Within r2SCAN, an ordered substitutional alloy with Si occupying 1/8 of the N sites in gallium(III) nitride (GaN) (P63mc) (WZ structure, P3m1 Ga8N7Si cell, charge state q = 0, tension ∥ [0001], other σij = 0) is found to have a d(Ga–N) of the most stretched bond at tensile strain ε = 0% of 2.021 angstrom, a d(Ga–N) of the most stretched bond at tensile strain ε = 1% of 2.037 angstrom, a d(Ga–N) of the most stretched bond at tensile strain ε = 2.5% of 2.066 angstrom, a d(Ga–N) of the most stretched bond at tensile strain ε = 5% of 2.134 angstrom, a d(Ga–N) of the most stretched bond at tensile strain ε = 7.5% of 2.230 angstrom and a d(Ga–N) of the most stretched bond at tensile strain ε = 8.8% of 2.317 angstrom.
Within HSE06, an O vacancy with added 2 H near the interface of amorphous Al2O3 on amorphous InGaZnO4 (1.5 Å into the amorphous InGaZnO4 from interface 1) (remark: one site in one model; one charge is only metastable; the passivant doesn't stay bonded at the defect; includes a wider rearrangement of the stack; this method missed its lab check) is found to have an Et − Ev (+4/+3), a-InGaZnO4 of 3.86 eV.
Substitutional Be on the Ga site complexed with a H interstitial (Be_Ga–H_i) in beta-gallia (C2/m) (0 charge state, 4-fold coordinated Ga site, Cs symmetry) was studied in PBEsol at r2SCAN's lattice, where its H-O bond distance at the defect site equals 0.985 angstrom, its H···A distance (A = nearest acceptor faced by the defect H, here O) equals 2.233 angstrom and its mean separation of the defect's beryllium atom from 2 neighbouring oxygen atoms equals 1.610 angstrom.
Within transition-state theory on r2SCAN+rVV10, the reaction O-H* + Ta(NMe2)5 → O-Ta(NMe2)4* + HNMe2 (Ta(NMe2)5 = pentakis(dimethylamido)tantalum) on Cu2O(100) with a bridging OH density of 5.6 nm⁻², as a model of the native oxide on Cu (surface cell area 1.43 nm², p = 10 Pa) (remark: not checked against measurements) is found to have an Arrhenius-form activation energy for release of the gaseous product from the surface at 250 °C of 0.79 eV, a log10(ν_des / s⁻¹) of the gaseous product at 250 °C of 18.9 and a log10(k_des/s⁻¹) of the gaseous product at 250 °C of 11.3.
The etch step (*O)3SiCl + H2O(g) → (*O)3Si(OH) + HCl(g) (H2O replacing Cl) on α-cristobalite SiO2(101) at a single-silanol coverage of 4.9 groups/nm² (1.63 nm² supercell) was studied in HSE06-D3(BJ)//r2SCAN+rVV10, where its calculated band gap of the thin slab before the reaction step, including surface states equals 7.70 eV, its vacuum-aligned HOMO level of the starting slab equals -9.13 eV, its LUMO level of the slab before the etch step (E_vac = 0) equals -1.43 eV, its calculated band gap of the thin slab at the transition state, including surface states equals 6.43 eV, its calculated Eg (thin slab with surface states, after the step, any gaseous product desorbed) equals 7.76 eV and its E_HOMO of the reacted slab (E_vac = 0, any gas product removed) equals -9.22 eV.
SiHCl3 adsorbed on hydrogen-passivated Si0.5Ge0.5(100)-(2×1) surface with a single H on every dimer atom (1.22 nm² surface unit cell) was studied in transition-state theory on ωB97M-V//r2SCAN+rVV10 (remark: not checked against measurements; one random arrangement of the alloy), where its log10 of the rate constant for non-dissociative desorption in s⁻¹ at 150 °C equals 12.4.
the gas-phase dissociative electron attachment e⁻ + GeMe2(NMe2) → GeMe2 + NMe2⁻ was studied in ωB97M-V//ωB97X-D3(BJ) (remark: not checked against measurements; a structure keeps a stray imaginary mode), where its 0 K thermochemical threshold energy equals 1.47 eV.
O at an interstitial site in amorphous In-Ga-Zn oxide (In:Ga:Zn = 4:1:1 at. ratio) (at a site where it rests at charge 0 as a peroxide ion, with O bonded to In at 2.16 Å, In at 2.18 Å, and O bonded to Zn at 2.07 Å, In at 2.32 Å, In at 2.40 Å, Fermi level at the conduction band minimum, against ½O2) was studied in HSE06 (relaxed in HSE06) (remark: a learned potential made the glass; not checked against measurements, and a related check on crystals missed; one site in one model), where its E_f (q = 0) equals 0.72 eV, its E_f (q = -1) equals 0.20 eV and its E_f (q = -2) equals -1.18 eV.
An O atom (bonded to 2 In and 2 Ga; 3.71 Å from the defect) at an O vacancy (charge 0; the missing O was bonded to 3 In and 1 Zn; nearest metals In at 1.9 Å, In at 2.2 Å, Zn at 2.3 Å, In at 2.3 Å and Zn at 3.2 Å) in amorphous indium gallium zinc oxide with an atomic ratio of In:Ga:Zn = 4:2:3 was studied in HSE06 on r2SCAN geometries (remark: such values missed their lab check; a learned potential made the glass; it may ionize in a larger cell), where its ¹⁷O C_Q equals 3.86 MHz.
Within PBEsol, a single Cu adatom on a pseudomorphic two-layer Ru film on Cu(111) (remark: probably depends on the cell's size; the added element's arrangement is assumed) is found to have a minimum adatom–Ru distance at the TS of the lowest-barrier hop of 2.43 angstrom, a zTS − z_top(clean) for the lowest-barrier hop of 1.99 angstrom, a QTAIM (Bader) charge at the saddle point of the lowest-barrier hop of 0.09 e and an absolute Hirshfeld spin moment of the adatom at the saddle point of the easiest hop of 0.00 μB.
Within r2SCAN+rVV10, OH-bearing a-Ta2O5 + 6.3 HF(ads)/nm² in a rearranged geometry (surface unit cell of 1.27 nm²) (remark: a rebuilt layer, which a real surface needn't reach; one patch of a glass that a learned potential made) is found to have an initial-state mean Bader charge of the surface tantalum atoms that go on to bond 1 added F of 3.02 e, a q_Ta from Bader analysis, averaged over surface Ta with 1 bonded added F, after modification of 3.09 e, an average initial length of the Ta–O back bonds left unbroken by the modification, for surface Ta atoms that bond to 1 added F of 1.944 angstrom and a post-modification average Ta–O back-bond distance (unbroken bonds) at surface Ta sites with 1 added F of 1.971 angstrom.
Within rev-vdW-DF2, Ti(N(CH3)2)2 adsorbed on N/Ti-terminated TiN(100) is found to have a q_ads (Bader) of -0.08 e, an adsorbate-induced work function change, one adsorbate per 1.07 nm² of -0.25 eV and a highest-frequency harmonic mode of the adsorbate of 3006 cm^-1.
Within RPBE//r2SCAN+rVV10, initially bare rutile TiO2(110), after replacing 5.2 O per nm² by 2 Br each (1.15 nm² cell) (remark: a rebuilt layer, which a real surface needn't reach; sensitive to the slab's thickness) is found to have a vacuum level shift relative to the unmodified surface, referenced to the electrostatic potential deep in the slab of 0.90 eV.
Within ωB97M-V//r2SCAN+rVV10, the ligand transfer F* + BCl3 → Cl* + BFCl2, which hands Cl to a top Zr atom (originally bonded to 6 F; already with 2 Cl in place of as many F) on (100) surface of β-ZrF4 (surface unit cell of 1.54 nm²) (remark: r2SCAN+rVV10 missed its lab check on barriers) is found to have a forward activation barrier starting from the adsorbed reactant of 0.95 eV, an ETS − E_separated reactants of 0.41 eV and a reverse barrier height referenced to an intermediate of 0.24 eV.
the post-reaction complex in the gas-phase reaction of CH3CH2SH with SiF(OSiH3)3 to give HF and Si(OSiH3)3(SCH2CH3) (singlet; second reactant: a molecular model of a fluoride; surface modeled: silica) was studied in r2SCAN-D4//ωB97X-D3(BJ) (remark: not checked against measurements), where its enthalpy at 298 K with respect to the infinitely separated reactants equals 59.6 kJ mol⁻¹.
An O atom (bonded to 2 In and 1 Ga; 3.14 Å from the defect) at an O vacancy holding one H (charge +1; as H on metal; the missing O was bonded to 3 In and 1 Zn; nearest metals In at 1.9 Å, In at 2.5 Å, In at 2.5 Å, Zn at 2.6 Å and In at 3.3 Å) in amorphous In-Ga-Zn oxide (In:Ga:Zn = 5:1:3) was studied in LAK on r2SCAN geometries (remark: such values missed their lab check; a learned potential made the glass; includes a lasting rearrangement of the glass), where its ¹⁷O C_Q equals 4.76 MHz.
Within DD-PBE0 on r2SCAN geometries, an interstitial Cu atom in a-SiOₓ (x = 1.75) (q = 0, ensemble mean over amorphous models, lowest-energy site in each) (remark: not checked against measurements; the glass is a bond-switching model) is found to have a solution energy with a gas-phase Cu atom as reference of 0.08 eV.
Within r2SCAN on HSE06 geometries, a H interstitial complexed with a H interstitial (H_i–H_i) in monoclinic hafnium dioxide (P21/c) (charge -1, spin 1/2, about Ci symmetry, nucleus: O with 4 Hf at 2.10 to 2.26 Å and 1 H at 2.37 Å, 2.37 Å from the atom with the most spin, mean of 2 alike) (remark: this charge is never the stable one) is found to have a quadrupolar coupling constant χ of oxygen-17 of -0.91 MHz and a net unpaired spin inside the atomic Voronoi polyhedron of 0.027 electrons.
Within optB88-vdW//rev-vdW-DF2, cyclo[CH2CH2CH2CH2CH2CH] adsorbed on Mo/Si-terminated tetragonal MoSi2(110) (remark: the same calculation in rev-vdW-DF2 missed its lab check) is found to have a formation energy ΔEf with respect to gaseous CH4 and H2 of 3.68 eV.
An O atom (bonded to 3 In; 2.89 Å from the defect) at an O vacancy holding two H (charge 0; as two H on metals; the missing O was bonded to 2 In, 1 Ga and 1 Zn; nearest metals Ga at 2.2 Å, Zn at 2.2 Å, In at 2.2 Å, In at 2.3 Å and In at 3.6 Å) in amorphous indium gallium zinc oxide with an atomic ratio of In:Ga:Zn = 10:1:1 was studied in r2SCAN (remark: such values missed their lab check; a learned potential made the glass), where its ¹⁷O C_Q equals 3.35 MHz and its ηQ equals 0.46.
Within r2SCAN+rVV10//rev-vdW-DF2, the reaction Ru(cyclo[CCHCHCHCHCH])(tmm)* → Ru(tmm)* + cyclo[CCHCHCHCHCH]* on Ru(0001) (tmm: trimethylenemethane) (remark: this method puts whole depositions too far uphill) is found to have a ΔrE for separately adsorbed species of 0.65 eV.
Within optB88-vdW//r2SCAN+rVV10, tricarbonyl(trimethylenemethane)ruthenium adsorbed on a full inhibitor layer of acetylacetone (enol) (bound by Hacac → C5H7O2* + ½ H2; 2.4 per nm²), less one molecule per cell, on bare Pt(111) surface (1.67 nm² surface unit cell) (remark: not checked against measurements) is found to have a molecular adsorption energy (negative if bound) of -2.08 eV.
the gas-phase reaction NbMe5 + H2O → NbMe4(OH) + CH4 was studied in ωB97M(2)//PBE0-D3(BJ) (remark: not checked against measurements), where its reaction enthalpy ΔHr at T = 298 K equals -166.0 kJ mol⁻¹.
An In atom (bonded to 6 O at 2.13 to 2.33 Å) in a-InGaZnO4 (cooling rate 3 K/ps) (sample 8, generated by quenching, no defect introduced) was studied in HSE06 on r2SCAN geometries (remark: such values missed their lab check, which had only other elements; a learned potential made the glass), where its C_Q(¹¹⁵In) equals -153 MHz.
substitutional In on the Se site in freestanding 2H-WSe2 monolayer was studied in HSE06 (remark: such values missed their lab check), where its charge-state transition level (1+/0) referenced to the VBM equals 0.63 eV, its charge-state transition level (1+/0) under the CBM equals 1.44 eV, its CTL (+1/0) w.r.t. vacuum equals -4.84 eV, its charge-state transition level (0/1-) referenced to the VBM equals 1.60 eV, its charge-state transition level (0/1-) under the CBM equals 0.48 eV and its CTL (0/-1) w.r.t. vacuum equals -3.88 eV.
Within HSE06 on r2SCAN geometries, an H atom (neighbours Zn at 1.73 Å (which has 4 O), Zn at 1.80 Å (4 O); nearest O at 2.47 and 2.67 Å) at interstitial H (charge 0; as H on metal; nearest metals Zn at 1.7 Å, Zn at 1.8 Å, Zn at 3.0 Å, Zn at 3.2 Å and Zn at 3.3 Å) in amorphous Ga-Zn oxide (Ga:Zn = 1:5) (remark: a learned potential made the glass; this form is never the stable one in HSE06) is found to have an atomic s spin population ρs in the PAW sphere of 0.194 electrons.
Within optB88-vdW//r2SCAN+rVV10, the reaction MoCl5 → MoCl4* + Cl* at a full inhibitor layer of (dimethylamino)trimethylsilane (bound by SiMe3(NMe2) → SiC5H14N* + ½ H2; 2.0 per nm²) on bare Co(0001) (1.47 nm² cell) (remark: not checked against measurements; an unconfirmed saddle; the inhibitors move aside, over an unknown barrier) is found to have an energy of the transition state with respect to the separated reactants of -3.83 eV and an ETS − EIS, with the adsorbed state as initial state (IS) of 0.25 eV.
Within PBEsol ΔSCF on r2SCAN geometries, substitutional Cl on the S site (ClS) in 2H-molybdenum(IV) sulfide (2H polytype, at the measured lattice, charge +1, atom: Mo with 5 S at 2.39 to 2.40 Å and 1 Cl at 2.47 Å, 2.5 Å from the defect) (remark: such values missed their lab check, which had only other elements) is found to have a ΔEB(Mo 3d) relative to the perfect crystal of 0.58 eV.
Within r2SCAN+rVV10, a free-standing (01-11) film of 8 cation layers cut from hexagonal (P-3m1) La2O3 (bare slab, Miller indices for a 3.9 × 3.9 × 6.1 Å cell) (remark: not checked against measurements) is found to have a cation layer 1 effective coordination number (layers numbered from the surface, mean of top and bottom) of 5.0, a cation layer 2 effective coordination number (layers numbered from the surface, mean of top and bottom) of 6.1, a cation layer 3 effective coordination number (layers numbered from the surface, mean of top and bottom) of 5.8 and a cation layer 4 effective coordination number (layers numbered from the surface, mean of top and bottom) of 6.0.
H2 dissociation (H2* → 2 H*) on Mo(110) with 1.1 preadsorbed C6H6 per nm² (1.75 nm² surface supercell) was studied in harmonic transition-state theory on r2SCAN+rVV10//rev-vdW-DF2 (remark: the same calculation in rev-vdW-DF2 missed its lab check on clean surfaces' barriers), where its log10 k_fwd (s⁻¹) at 200 °C equals 13.0, its log10 k_fwd (s⁻¹) at 300 °C equals 13.1, its log10 k_fwd (s⁻¹) at 400 °C equals 13.1, its log10(k_rev/s⁻¹) at 300 °C, per site at unit coverages equals 3.4 and its log10 of the reactive sticking coefficient at 300 °C, neglecting site blocking by the layer equals 0.0.
Molybdenum impurity atoms dissolved in tungsten monocarbide (WC) (P-6m2) (chemical potentials bounded by the elemental phases or spontaneous vacancy formation, competing compounds not considered) was studied in optB86b-vdW on r2SCAN geometries (remark: not checked against measurements), where its Q_int (equilibrium, W-rich, from the most stable site) equals 13.12 eV and its Q_int (equilibrium, C-rich, from the most stable site) equals 13.61 eV.
rutile-type TiO2 with 1 Si substituted for Ti per 8 formula units (P1 phase, epitaxially strained in the (101) plane to match MoO2) was studied in LDA (remark: not checked against measurements), where its strain energy with respect to the stress-free structure equals 136.6 meV per formula unit, its average in-plane stress (tensile positive) equals 11.2 GPa, its in-plane strain ε∥ applied via the basal lattice parameter (> 0 for tension) equals 6.83 % and its in-plane strain εc imposed through lattice constant c (tensile > 0) equals -4.72 %.